First-principles data

| Compound | Symmetry | Theory | Density of electronic states g(E) within roughly 0.2 eV on either side of the Fermi level [states/eV per atom] |
|---|---|---|---|
| Cu2BaSb2 | P4/nmm | r²SCAN+SOC | 0.343 |